Q: What does HSE06 give for C1 N4 Nb2 Zr3 in Cm?
A: The density of states within about 0.4 eV of the Fermi level is 0.293 states/eV per atom.

Task: estimate the BEEF-vdW result for Ir1 Ti1 V3 Zr1 in R3m.
Answer: density of states within about 0.4 eV of the Fermi level 0.892 states/eV per atom and energy of mixing from Zr2V3Ir and Ti2V3Ir in the R-3m structure 6.676 meV/atom